{"compound": "complexation of aqueous WO₂(OH)₂(H₂O)₂ by C₂H₆O₂ to form WO₂(C₂H₅O₂)(OH)(H₂O) plus 2 H₂O", "system": "ligand, in any protonation state: ethylene glycol", "method": "ωB97M-V/SMD//B3LYP-D4 with 12 explicit outer waters plus a DLPNO-CCSD(T) correction found without them", "remark": "not checked against measurements, and ωB97M-V/SMD's mean absolute error on binding constants is 1.8 log units", "decadic logarithm of Keq at 25 °C": 6.0}
{"compound": "Gd-doped, O-deficient tetragonal ZrO₂ (P42/nmc) with Gd on 6.25% of cation sites and compensating vacancies on 1.56% of O sites", "system": "epitaxially strained to the (001) plane of the polar phase at -2% biaxial strain, in its own lowest-energy orientation, single Zr₃₀Gd₂O₆₃ SQS", "method": "r2SCAN+rVV10", "remark": "not checked against measurements", "shortest edge length of the pseudo-cubic unit cell [Å]": 4.986, "length of the middle pseudocubic axis [Å]": 5.147, "longest pseudocubic lattice constant [Å]": 5.171}
{"compound": "reaction dmap* → CH3N(CH3)CH2C(CH3)O* + H* on Al/Ni-terminated NiAl(110)", "system": "dmap: 1-dimethylamino-2-propoxide", "method": "harmonic transition-state theory on optB88-vdW//rev-vdW-DF2", "remark": "the same calculation in rev-vdW-DF2 missed its lab check on barriers", "log10 kf(200 °C) in s⁻¹": 0.6, "log10 kf(300 °C) in s⁻¹": 2.8, "log10 kf(400 °C) in s⁻¹": 4.3, "common logarithm of the rate constant of the back reaction in s⁻¹ per site, at 300 °C and unit coverages": 7.7}
{"compound": "anatase TiO₂:N,F (1 N and 1 F at O sites, 16-formula-unit cell)", "system": "lowest arrangement found, stress-free, space group Pmm2, the ideal anatase cell's axes a ≤ b, single domain at 0 K and fixed strain", "method": "LDA", "remark": "the same calculation in r2SCAN+rVV10 missed its lab check", "average static permittivity ⟨εs⟩": 43.0, "static dielectric constant along a": 49.9, "b-axis static dielectric constant": 52.4, "static permittivity εc": 26.7}
{"compound": "amorphous multicomponent oxide with In, Ga and Zn cations in a mole ratio of 2:1:3", "system": "Zn atom (neighbours O at 1.90, 1.98 and 2.15 Å; H at 1.62 Å; nearest metal Ga at 2.63 Å; 1.62 Å from the defect) at an O vacancy holding one H (charge -1; as H on metal; the missing O was bonded to 2 In, 1 Ga and 1 Zn; nearest metals In at 2.1 Å, Zn at 2.1 Å, Ga at 2.1 Å, In at 2.2 Å and Zn at 3.3 Å)", "method": "r2SCAN ΔSCF", "remark": "not checked against measurements; a learned potential made the glass; metals trap two of the electrons, and in HSE06 such forms are almost never as stable as charge +1; includes a lasting rearrangement of the glass; without the cell's charged background, about 0.2 eV higher per unit of positive charge", "ΔBE(Zn 2p) relative to the Zn mean in the defect-free film [eV]": 0.60}
{"compound": "wurtzite Al₀.₇₅Sc₀.₂₅N with substitutional Ca (4.17% of cations) and substitutional O (4.17% of anions)", "system": "stress-free, Al₃₄Sc₁₂Ca₂N₄₆O₂ SQS supercell, one configuration", "method": "HSE06", "remark": "the same calculation in r2SCAN+rVV10 missed its lab check", "ε∞,⊥": 4.58, "ε∞,∥": 4.76}
{"compound": "InGaZnO₄ (indium gallium zinc oxide)", "space_group": "P2/m", "system": "Si-F pair (Si_Ga–Fᵢ), Ga and Zn ordered in rows, charge +1, spin 1/2, about C1 symmetry, nucleus: In with 6 O at 2.15 to 2.25 Å, 4.93 Å from the atom with the most spin", "method": "r2SCAN on HSE06 geometries", "remark": "a lower, rearranged state exists; the isotropic part lacks core polarization", "Fermi contact hyperfine parameter a of ¹¹⁵In [MHz]": -11.0, "axial component of the ¹¹⁵In hyperfine tensor, (A∥ − a_iso)/2 [MHz]": -0.24}
{"compound": "W₃CoB₃", "space_group": "Cmcm", "system": "r2SCAN-optimized geometry with lattice parameters a < b < c", "method": "PBEsol + Boltzmann transport with a constant relaxation time", "remark": "the same calculation in r2SCAN missed its lab check on Hall coefficients for a constant mean free path; the mean Hall coefficient's sign depends on the scattering that is assumed", "ordinary low-field Hall coefficient RH for B ∥ a at 295 K (negative for electrons) [×10⁻¹⁰ m³/C]": 5.01, "ordinary Hall coefficient for B ∥ b and ωcτ ≪ 1 at 295 K (RH < 0 for electrons) [×10⁻¹⁰ m³/C]": 0.891, "ordinary weak-field Hall coefficient at 295 K with the field along the c axis (negative for electron-like carriers) [×10⁻¹⁰ m³/C]": -7.26, "orientationally averaged weak-field ordinary Hall coefficient at 295 K [×10⁻¹⁰ m³/C]": -0.451}
{"compound": "amorphous Ga₂O₃ (a-Ga₂O₃)", "system": "Ga atom (bonded to 6 O; to 5 O without the defect; 3.41 Å from the defect) at an O vacancy holding one H (charge +1; as H on metal; the missing O was bonded to 3 Ga; nearest metals Ga at 1.7 Å, Ga at 1.8 Å, Ga at 2.4 Å, Ga at 3.0 Å and Ga at 3.1 Å)", "method": "LAK on r2SCAN geometries", "remark": "such values missed their lab check; a learned potential made the glass; includes a lasting rearrangement of the glass", "gallium-71 quadrupolar coupling C_Q [MHz]": 14.9}
{"compound": "gas-phase dissociation Zr(MeCp)2Me(OMe)⁻ → Zr(MeCp)2Me⁻ + OCH3", "method": "ωB97M-V//ωB97X-D3(BJ)", "remark": "not checked against measurements; a ground state's spin is unsure; the ion is at best metastable", "dissociation energy (T = 0 K) [eV]": 4.10}
{"compound": "amorphous In-Zn oxide (In:Zn = 1:2)", "system": "O atom (neighbours Zn at 1.98 Å (which has 4 O), Zn at 2.02 Å (4 O), Zn at 2.12 Å (4 O), In at 2.15 Å (5 O); 2.67 Å from the defect) at an O vacancy holding two H (charge +1; as two H on metals; the missing O was bonded to 1 In and 3 Zn; nearest metals Zn at 1.7 Å, In at 1.9 Å, Zn at 2.2 Å, Zn at 2.7 Å and In at 3.2 Å)", "method": "HSE06 on r2SCAN geometries", "remark": "a learned potential made the glass; this form is never the stable one in HSE06", "oxygen-17 isotropic hyperfine coupling (HFC) [MHz]": -10.2, "¹⁷O hyperfine tensor eigenvalue closest to zero [MHz]": -1.1, "principal value of A(¹⁷O) with the second-largest magnitude [MHz]": -1.2, "largest-magnitude principal value of the ¹⁷O hyperfine tensor [MHz]": -28.5}
{"compound": "N_O in amorphous Ga-Zn oxide (Ga:Zn = 5:1)", "system": "on a threefold-coordinated O site with Ga neighbors at 1.85, 1.85 and 1.89 Å in the pristine host", "method": "DD-PBE0", "remark": "a learned potential made the glass; not checked against measurements, and a related check on crystals missed; one site in one model", "transition level ε(+/−) measured down from the CBM [eV]": 1.75, "transition level ε(+/−) measured from the VBM [eV]": 3.06}
{"compound": "Sn-doped monoclinic Hf₀.₅Zr₀.₅O₂ (P21/c) with 12.5% of cation sites substituted", "system": "stress-free, Hf₁₄Zr₁₄Sn₄O₆₄ SQS supercell, one configuration", "method": "r2SCAN+rVV10", "average AIM (Bader) charge of Sn [e]": 2.61, "average AIM (Bader) charge of Hf [e]": 2.72, "average AIM (Bader) charge of Zr [e]": 2.69, "average AIM (Bader) charge of O [e]": -1.35}
{"compound": "(114) symmetric tilt boundary about the [1-10] axis in β-phase Sn", "method": "r2SCAN", "remark": "this method missed its lab check; r2SCAN puts another bulk phase lower; a lower structure may exist; may depend on the cell's size; sensitive to the k-points", "grain boundary formation energy [J m⁻²]": 0.223, "interfacial excess volume per unit area [Å]": 0.36}
{"compound": "amorphous SiO2 with 4.1 OH per nm²", "system": "reaction [C4H7O2]* + Ru(EtCp)2 → EtCp* + [C4H7O2]Ru(EtCp) (Ru(EtCp)2 = bis(ethylcyclopentadienyl)ruthenium) at a full inhibitor layer of butanoic acid (bound by nPrCOOH + OH* → C4H7O2* + H2O; 3.4 per nm²), less one molecule per cell,, 1.45 nm² cell, gas at 10 Pa", "method": "transition-state theory on r2SCAN+rVV10", "remark": "not checked against measurements; from a constrained structure, not a true saddle; one patch of a glass that a learned potential made; the slab has a lower form; with estimated vibrations", "common logarithm of the net per-site reaction rate in s⁻¹ at 150 °C, competition from other reactions ignored": -42.9, "common logarithm of the net per-site reaction rate in s⁻¹ at 250 °C, competition from other reactions ignored": -35.3, "common logarithm of the net per-site reaction rate in s⁻¹ at 350 °C, competition from other reactions ignored": -30.1}
{"compound": "gas-phase dissociation AlMe(NCO) → AlMe + NCO", "method": "CCSD(T)//ωB97X-D3(BJ)", "remark": "not checked against measurements", "BDE at 0 K [eV]": 3.73}